DFT results

- PdGa2 (space group I4/mcm): DFT-HSE06 lowest zone-centre optic mode frequency (negative when imaginary) 68.92 cm-1
- NaLaSe2 (space group R-3m): DFT-PBEsol average high-frequency dielectric constant 6.074, directionally averaged long-wavelength refractive index 2.465, refractive index difference ne − no -0.306